With PBE0-D3(BJ)//ωB97X-D3(BJ), we obtain for the gas-phase dissociation ZnMe(O2CH) → Zn(O2CH) + CH3 (remark: not checked against measurements) a BDE at 0 K of 3.03 eV.
Calculations on the gas-phase dissociation Mo(C4H6)(CO)4 → Mo(CO)4 + 1,3-C4H6 (ligand: butadiene) with B2GP-PLYP-D3(BJ)//ωB97X-D3(BJ) (remark: not checked against measurements) yield a BDE at 0 K of 2.24 eV.
With r2SCAN-D4//ωB97X-D3(BJ), we obtain for the gas-phase dissociation Rh(Me-amd)(C2H4)2 → Rh(Me-amd)(C2H4) + C2H4 (Me-amd: N,N'-dimethylacetamidinato) (remark: not checked against measurements) a BDE at 0 K of 1.78 eV.
With B2GP-PLYP-D3(BJ)//ωB97X-D3(BJ), we obtain for the gas-phase dissociation GeOI2 → GeI2 + O (remark: not checked against measurements) a BDE at 0 K of 3.60 eV.
With CCSD(T)//ωB97X-D3(BJ), we obtain for the reaction BrNO(g) → NO(g) + Br(g) (remark: not checked against measurements) a BDE at 0 K of 1.09 eV.
With PBE0-D3(BJ)//ωB97X-D3(BJ), we obtain for the gas-phase dissociation Mo(MeCp)(CO)2(NO) → Mo(MeCp)(CO)2 + NO (remark: not checked against measurements) a BDE at 0 K of 3.46 eV.
Calculations on the gas-phase dissociation HfCl2(NMe2) → HfCl(NMe2) + Cl with PBE0-D3(BJ)//ωB97X-D3(BJ) (remark: not checked against measurements; the spin-orbit correction may lower a closed shell slightly too much) yield a BDE at 0 K of 5.35 eV.
With r2SCAN-D4//ωB97X-D3(BJ), we obtain for the reaction WOI(g) → WI(g) + O(g) (remark: not checked against measurements) a BDE at 0 K of 7.59 eV.
Calculations on the dissociation of gaseous MoOCl(OH) into MoOCl and OH with B2GP-PLYP-D3(BJ)//ωB97X-D3(BJ) (remark: not checked against measurements) yield a BDE at 0 K of 4.59 eV.
With r2SCAN-D4//ωB97X-D3(BJ), we obtain for the gas-phase dissociation RhMe2 → RhMe + CH3 (remark: not checked against measurements; a ground state's spin is unsure) a BDE at 0 K of 2.36 eV.
With B2GP-PLYP-D3(BJ)//ωB97X-D3(BJ), we obtain for the gas-phase dissociation SiCpH3 → SiCpH2 + H (remark: not checked against measurements) a BDE at 0 K of 3.82 eV.
Calculations on the gas-phase dissociation SiH2(NMe2) → SiH2 + NMe2 with CCSD(T)//ωB97X-D3(BJ) (remark: not checked against measurements) yield a BDE at 0 K of 2.97 eV.
With PBE0-D3(BJ)//ωB97X-D3(BJ), we obtain for the gas-phase dissociation SiF2(OEt) → SiF(OEt) + F (remark: not checked against measurements) a BDE at 0 K of 4.51 eV.
Calculations on the gas-phase dissociation GaH3(NHMe2) → GaH3 + HNMe2 with r2SCAN-D4//ωB97X-D3(BJ) (remark: not checked against measurements) yield a BDE at 0 K of 1.11 eV.
Calculations on the gas-phase dissociation MoBr2(CO)4 → MoBr(CO)4 + Br with r2SCAN-D4//ωB97X-D3(BJ) (remark: not checked against measurements) yield a BDE at 0 K of 2.50 eV.
With r2SCAN-D4//ωB97X-D3(BJ), we obtain for the gas-phase dissociation ZrCl3(NHtBu) → ZrCl2(NHtBu) + Cl (remark: not checked against measurements) a BDE at 0 K of 5.02 eV.